Computed values

When MoSi2 (C11b), (103)[010] symmetric tilt GB, Cl on Si site (areal solute density 1/0.99 nm⁻²) is calculated with PBEsol (remark: not checked against measurements), the segregation energy from a substitutional site in bulk MoSi2 (negative if bound) (most stable site) is -1.21 eV. We ran r²SCAN on Cl_Si substitutional defect at the coincidence-site interface of tetragonal-phase MoSi2(110) and N-terminated TiN(111) (Si replaced by a solute atom 1.4 Å from the interface, coverage one solute per 0.71 nm², 4 and 9 surface cells matched, relative rotation 0.1°, TiN strained 0.9% and 0.6%) (remark: not checked against measurements; an idealized interface, with no sites tried inside the TiN) and found that its segregation energy from a substitutional site in bulk MoSi2 (negative if bound) is -2.73 eV.